According to HSEsol, the (001) surface of Ir5Rh4 [I4/mmm] (7.6 Å film) has a calculated energy gap of 0.00 eV.
According to PBEsol, the (110) surface of NbAu2Ag [P4/mmm] (4.1 Å film) has a calculated energy gap of 0.00 eV.
According to HISS, ErRbO$_2$ [R-3m, #166] has a calculated energy gap of 5.71 eV.
At the r2SCAN level, the (0 1 0) surface of GaCuV$_2$ [P2$_1$/m, #11] (thickness t = 6.2 Å) shows a calculated energy gap of 0.00 eV.
At the PBEsol level, the (1 0 0) surface of Cu$_2$Y$_2$O$_5$ [C2/m, #12] (thickness t = 22.9 Å) shows a calculated energy gap of 0.00 eV.
According to PBEsol, the (110) surface of PuBi [Fm-3m] (6.7 Å film) (remark: not the ground state) has a calculated energy gap of 0.00 eV.
According to sX-LDA, CsInBr3 [P-1] has a calculated energy gap of 3.26 eV.
According to PBEsol, La2Y4Li5Ag [I4/mmm] has a calculated energy gap of 0.00 eV.
According to vdW-DF3-opt1, tetragonal TiBaO$_3$ has a calculated energy gap of 1.86 eV. Experimentally, TiBaO3 (P4mm) has a band gap of 3.3 eV (perovskite, approximate).
At the LDA level, ZnAg$_2$AsSe$_2$S$_2$ [C2, #5] shows a calculated energy gap of 0.00 eV.
According to HSE06, the (110) surface of ScZrRuFe [F-43m] (4.5 Å film) has a calculated energy gap of 0.00 eV.
According to LDA, the (010) surface of SrCO3 [P21/m] (10.1 Å film) has a calculated energy gap of 3.95 eV.
According to PBEsol, RuIrO$_4$ [P2$_1$/c, #14] has a calculated energy gap of 0.00 eV.
According to LDA, AgY$_2$Mg [P4/mmm, #123] has a calculated energy gap of 0.00 eV.
At the r2SCAN+D4 level, CdCaCs$_2$I$_6$ [P-3m1, #164] shows a calculated energy gap of 2.75 eV.
According to PBEsol, the (0 1 0) surface of Ir$_5$Mn [Cmmm, #65] (thickness t = 11.4 Å) has a calculated energy gap of 0.00 eV.